Compound, Symmetry, System, Theory, Remark, Result
Ir2Zn2Ga, "P4/mbm, no. 127", 193Ir Mössbauer spectroscopy, DFT (r2SCAN), -, "δIS (Ir, rel. to Ir metal) -0.54 mm/s"
MgNbNi6, "P4/mmm, no. 123", -, DFT (r2SCAN), -, real dielectric function ε1(633 nm) -8.4; imaginary part of the dielectric function at 633 nm 40
Ba5Cd2As4O2, "C2/m, no. 12", -, r2SCAN+rVV10, -, Ba 5p orbital occupancy per atom 5.9; occupied Ba 5p band center relative to the valence band maximum -13.11 eV; Cd 4d orbital occupancy per atom 10; occupied Cd 4d band center relative to the valence band maximum -9.04 eV; As 4s orbital occupancy per atom 1.8; occupied As 4s band center relative to the valence band maximum -10.25 eV
Ni3AsP, "P2_1/c, no. 14", -, DFT (r2SCAN), -, mean Ni Bader volume 10.6 Å^3; mean As Bader volume 18.0 Å^3; mean P Bader volume 13.4 Å^3
TiTa2Mo6, "P-31m, no. 162", -, DFT (r2SCAN), -, Vzz(Ti) 1.65 ×10²¹ V/m²; asymmetry parameter of the electric field gradient at Ti 0.00; unsigned quadrupole coupling constant (QCC) of Ti 9.86 MHz; highest pure quadrupole resonance frequency of titanium 2.11 MHz; Vzz(Mo) 0.95 ×10²¹ V/m²; asymmetry parameter of the electric field gradient at Mo 0.10
MoPd2Au, "R-3m, no. 166", -, DFT (r2SCAN), -, worst-axis resistivity scaling figure of merit ρ0 × λ 13.2 ×10⁻¹⁶ Ω m²
Mg3IrH5, "C2, no. 5", -, r2SCAN + SOC, -, spin-splitting energy ΔE (VB) 0.00 meV; SOC-induced conduction-band spin splitting 0.00 meV
BaCo2Si2O7, C2/c, -, r2SCAN+U, -, logarithmic volume derivative of the magnetic moment 0.02; bulk modulus of elasticity 62.7 GPa
Ti3Ni2In3, "P-62m, no. 189", -, DFT (r2SCAN), -, Ti 3d orbital occupancy per atom 2.9; EF-referenced center of mass of the occupied Ti 3d partial DOS -1.68 eV; Ni 3d orbital occupancy per atom 8.8; EF-referenced center of mass of the occupied Ni 3d partial DOS -2.23 eV; In 5s orbital occupancy per atom 1.1; EF-referenced center of mass of the occupied In 5s partial DOS -6.26 eV
Cr3SBr7, "P3m1, no. 156", -, r2SCAN + SOC, -, local orbital moment on Cr for spin quantisation along the c axis 0.007 μB; Cr orbital moment for magnetization along the a axis 0.006 μB
LaMgCuGa2, "I-4m2, no. 119", -, DFT (r2SCAN), -, L* 76; a* (CIELAB colour) 3; b* (CIELAB color) 0.00; C*ab 3
ordered Mg0.5Zn0.5Te, "P-4m2, no. 115", -, r2SCAN+rVV10 shifted to the HSE06 gap, -, static refractive index n(0) 2.49; high-frequency dielectric constant 6.18; index of refraction at 589 nm 2.69; long-wavelength Δn 0.010; refractive-index anisotropy at 589 nm 0.015; direct absorption onset at α = 1 μm⁻¹ 2.59 eV
Y2GeWO8, "I-4, no. 82", -, DFT (r2SCAN), -, electron DOS mass mde 5.5 m₀; effective density of states at the conduction band edge at 300 K 3.2e+20 cm^-3; gap to the next-higher conduction band 0.79 eV; mh* 5.2 m₀; density of states effective mass of holes 14 m₀; Nv at 300 K 1.3e+21 cm^-3
CsAgMgS2, "Cmme, no. 67", -, r2SCAN+rVV10, -, hull distance 0.0 meV per atom; cohesive energy Ec 3.59 eV atom⁻¹; mass density 4.09 g/cm^3
MgNbZn6, "P4/mmm, no. 123", -, DFT (r2SCAN), -, compression modulus 96 GPa
In2SnSe4, "C2/m, no. 12", -, r2SCAN+rVV10, -, DOS at the Fermi level 0.038 per eV per atom
MgSb2Se4, C2/m, -, r2SCAN+rVV10, -, cell volume per atom 25.9 Å^3/atom
ordered Ge0.4375Si0.5625, "P1, no. 1", -, DFT (r2SCAN), -, effective mass of conduction electrons along a direction inclined 3° to the reciprocal lattice vector a* 0.23 m₀; me* at 3° from b 0.28 m₀; electron effective mass along c 0.77 m₀
CrCo3Ni4, I4/mmm, -, DFT (r2SCAN), -, width of the hyperbolic region 0.00 eV; mean imaginary dielectric constant ε₂ due to interband transitions at wavelengths of 800 to 2500 nm 61
KUO(PO4), "C2/c, no. 15", -, r2SCAN+U shifted to the HSE06 gap, -, "n (λ = 589 nm, E nearly ⊥ bc) 1.69; n (E ∥ b, λ = 589 nm) 1.72; n (λ = 589 nm, E at 7° to c) 1.81"
CoGe2 (cobalt digermanide), "C2/m, no. 12", -, DFT (r2SCAN), "metallic, and in good metals electrons carry most of the heat", B/G ratio 2.12; longitudinal sound velocity 5.32 km s⁻¹; transverse acoustic velocity 2.86 km s⁻¹; mean acoustic wave velocity 3.19 km s⁻¹; Debye temperature θD 392 K; amorphous limit of the lattice thermal conductivity 1.0 W/m·K
K4Pa3Si4O17, "C2/m, no. 12", -, hybrid DFT (HSE06), -, calculated smallest direct gap 0.85 eV
TaRuSb, F-43m, 121Sb Mössbauer spectrum, DFT (r2SCAN), -, isomeric shift of Sb referred to InSb 3.09 mm/s; Sb quadrupole coupling constant 0.00 mm/s
La2RuSn4, "Amm2, no. 38", -, DFT (r2SCAN), -, density of states at the Fermi level with spin-orbit coupling 0.70 per eV per atom